α-cristobalite SiO2(101) surface with 4.9 single silanol groups per nm², O atom (in C6H19GaHfN3O2; bonded to Ga and Hf) of the adsorbed product of the step Ga-O-H* + Hf(NMe2)4 → Ga-O-Hf(NMe2)3* + HNMe2 (earlier: GaMe3 binds at O-H and loses Me as CH4, then H2O replaces the grafted group's Me with OH, releasing CH4 (twice)), 0.61 nm⁻² coverage; HSE06 ΔSCF on r2SCAN+rVV10 geometries (remark: not checked against measurements; the product may have lower forms); oxygen 1s core-electron binding energy shift (ΔCEBE) from O bonded to 2 H in gaseous H2O -3.87 eV
HfO2/SiO2 on Si0.75Ge0.25(001) strained to Si, O atom (bonded to 2 Si at 1.61 to 1.64 Å with an angle of 139°; 3.5 Å from the defect's centre; 0.8 Å into the amorphous SiO2 from the Si0.75Ge0.25/SiO2 interface at the channel's lower face) at a Si dangling bond (backed by two Ge and one Si) (charge 0; spin moment 1 μB; 0.6 Å into the Si0.75Ge0.25 from the Si0.75Ge0.25/SiO2 interface at the channel's lower face) in a stack; r2SCAN ΔSCF on HSE06 geometries (remark: atoms' shifts narrowly missed their lab check; one small model of the interface; the alloy is an ordered stand-in; the mean of any spin-split line); defect-induced shift in the O 1s binding energy of the same atom -0.06 eV
nitrided SiO2 on the 4H-SiC{0001} faces, O atom (bonded to 2 Si at 1.61 to 1.62 Å with an angle of 144°; 4.7 Å from the defect's centre; 3.2 Å into the amorphous SiO2 from the interface at the Si face (0001) of 4H-SiC) at an O vacancy (charge 0; 5.4 Å into the amorphous SiO2 from the interface at the Si face (0001) of 4H-SiC) in a stack; r2SCAN ΔSCF on HSE06 geometries (remark: atoms' shifts narrowly missed their lab check; one small model of the interface); defect-induced shift in the O 1s binding energy of the same atom 0.00 eV
amorphous InGaZnO4 with a low mass density of 5.53 g cm⁻³, O atom (neighbours Ga at 1.83 Å (which has 4 O), Ga at 1.88 Å (4 O), Zn at 2.07 Å (5 O); 3.77 Å from the defect) at an O vacancy (charge 0; the missing O was bonded to 1 In, 2 Ga and 1 Zn; nearest metals Zn at 1.5 Å, Ga at 1.7 Å, Ga at 2.3 Å, In at 2.4 Å and Ga at 3.7 Å); LAK ΔSCF on r2SCAN geometries (remark: not checked against measurements; a learned potential made the glass); XPS chemical shift ΔEb of the O 1s level relative to its mean in the defect-free film 0.12 eV
hydroxylated m-ZrO2(-111) slab with 4.5 bridge-bonded OH per nm² of surface, O atom (bonded to C, and to Zr of the surface) of intact adsorbed acetic acid, 0.75 nm⁻² coverage; PBEsol ΔSCF on r2SCAN+rVV10 geometries (remark: not checked against measurements; at best metastable, as a reacted form is lower; a bond of the surface opens); O 1s core-electron binding energy shift (ΔCEBE) relative to O bound to C in an isolated AcOH molecule -1.38 eV
amorphous In-Ga-Zn oxide (In:Ga:Zn = 1:2:1), O atom (of a hydroxyl; neighbours In at 2.06 Å (which has 6 O), In at 2.17 Å (6 O); H at 0.985 Å; 0.98 Å from the defect) at interstitial H (charge -1; as a hydroxyl; nearest metals In at 2.5 Å, In at 2.6 Å, In at 2.6 Å, Ga at 2.9 Å and In at 3.0 Å); HSE06 ΔSCF on r2SCAN geometries (remark: a learned potential made the glass; it may ionize in a larger cell; metals trap two of the electrons, and in HSE06 such forms are almost never as stable as charge +1; includes a lasting rearrangement of the glass; without the cell's charged background, about 0.2 eV higher per unit of positive charge); XPS chemical shift ΔEb of the O 1s level relative to its mean in the defect-free film 0.56 eV
Ge(001) with an overlayer of GeO2, O atom (bonded to 2 Ge at 1.73 to 1.74 Å with an angle of 128°; 4.8 Å into the amorphous GeO2 from the interface) in a stack; HSE06 ΔSCF (remark: atoms' shifts narrowly missed their lab check; one small model of the interface); O 1s BE shift (reference: mean peak position inside the amorphous GeO2 film) 0.26 eV
W(001)/o-Hf0.5Zr0.5O2/W(001) capacitor with an excess of 6.0 O/nm², O atom (bonded to 2 Hf at 2.02 to 2.17 Å and 1 W at 2.07 Å; 2.5 Å from the defect's centre; 1.9 Å into the orthorhombic Hf0.5Zr0.5O2 from the electrode's outer plane that the polarization points away from) at interstitial O (in the electrode's outer plane that the polarization points away from) in a stack; LAK ΔSCF on r2SCAN geometries (remark: atoms' shifts narrowly missed their lab check; one small model of the interface; the stack has a lower, rebuilt form); defect-induced shift in the O 1s binding energy of the same atom -0.06 eV
orthorhombic Hf0.5Zr0.5O2(100) on amorphous SiO2, O atom (bonded to 2 Si at 1.60 to 1.61 Å with an angle of 131°; 4.4 Å from the defect's centre; 2.0 Å into the amorphous SiO2 from the interface) at an O vacancy (charge +2; 0.7 Å into the amorphous SiO2 from the interface) in a stack; r2SCAN ΔSCF on HSE06 geometries (remark: atoms' shifts narrowly missed their lab check; one small model of the interface; the alloy is an ordered stand-in; atoms move off their sites; not converged with the cell's size); defect-induced shift in the O 1s binding energy of the same atom 0.87 eV
amorphous HfO2 surface with OH at an areal density of 6.7 nm⁻², O atom (bonded to H and C; donating an H bond to O) of intact adsorbed acetic acid, 0.84 nm⁻² coverage; PBEsol ΔSCF on r2SCAN+rVV10 geometries (remark: not checked against measurements; one small patch, and a learned potential made the glass); ΔBE(O 1s) vs. O bonded to H and C in AcOH(g) -1.98 eV
HfO2 on Si(001), O atom (bonded to 1 H at 0.96 Å and 3 Hf at 2.13 to 2.64 Å; bonded to the added H; 2.9 Å into the amorphous HfO2 from the interface) at interstitial H (charge +1; 2.2 Å into the amorphous HfO2 from the interface) in a stack; HSE06 ΔSCF (remark: atoms' shifts narrowly missed their lab check; one small model of the interface); defect-induced shift in the O 1s binding energy of the same atom 2.52 eV
TiN(001)/m-HfO2(010)/TiN(001) (+3.7 O/nm²), O atom (bonded to 2 Hf at 2.08 to 2.14 Å and 1 Ti at 2.08 Å; 2.5 Å from the defect's centre; 2.0 Å into the monoclinic HfO2(010) from the electrode's outer plane) at an O vacancy (2.0 Å into the monoclinic HfO2(010) from the electrode's outer plane) in a stack; PBEsol ΔSCF on r2SCAN geometries (remark: atoms' shifts narrowly missed their lab check; one small model of the interface; a lower structure may be missing); defect-induced shift in the O 1s binding energy of the same atom 0.11 eV; O 1s initial-state shift referenced to the same atom without the defect 0.10 eV; screening part of the defect-induced O 1s core-level shift (same atom, with vs. without the defect) 0.01 eV
non-crystalline Al2O3 layer over a non-crystalline InGaZnO4 underlayer, O atom (bonded to 1 Ga at 1.88 Å, 1 Zn at 1.91 Å, 1 Cu at 2.09 Å and 1 In at 2.27 Å; bonded to the added Cu; 3.4 Å into the amorphous InGaZnO4 from the interface) at Cu on Ga's site with added H (charge 0; spin moment 1 μB; 1.6 Å into the amorphous InGaZnO4 from the interface) in a stack; HSE06 ΔSCF (remark: atoms' shifts narrowly missed their lab check; one small model of the interface; the mean of any spin-split line); defect-induced shift in the O 1s binding energy of the same atom -0.56 eV
amorphous HfO2 between Ru(0001) electrodes, O atom (bonded to 4 Hf at 2.18 to 2.33 Å; 2.2 Å from the defect's centre; 4.6 Å into the amorphous HfO2 from the electrode's outer plane) at an O vacancy (3.3 Å into the amorphous HfO2 from the electrode's outer plane) in a stack; PBEsol ΔSCF on r2SCAN geometries (remark: atoms' shifts narrowly missed their lab check; one small model of the interface; the stack has a lower, rebuilt form); defect-induced shift in the O 1s binding energy of the same atom 0.28 eV; O 1s initial-state shift referenced to the same atom without the defect 0.49 eV; screening part of the defect-induced O 1s core-level shift (same atom, with vs. without the defect) -0.21 eV
(111) surface of iridium with 25% of its fcc hollows occupied by oxygen in a 2×2 superstructure, O atom (bonded to C; one of 4 alike) of intact adsorbed Mo(CO)6, 0.98 nm⁻² coverage; PBEsol ΔSCF on r2SCAN+rVV10 geometries (remark: not checked against measurements; partly dissociated, with a bond stretched by over 18%; at best metastable, as a reacted form is lower; a bond of the surface opens); shift in oxygen 1s binding energy, referred to the vacuum level by adding the adsorbate-free surface's work function, from that of oxygen bonded to carbon in molybdenum hexacarbonyl vapor -1.54 eV
clean Si-Co-Si trilayer-terminated CoSi2(111), O atom (bonded to 2 Si of the surface) of adsorbed atomic O, 0.91 nm⁻² coverage; PBEsol ΔSCF on r2SCAN+rVV10 geometries (remark: not checked against measurements; a bond of the surface opens); O 1s binding energy shift relative to O bonded to 2 H in gas-phase H2O, with the work function of the adsorbate-free surface added -4.20 eV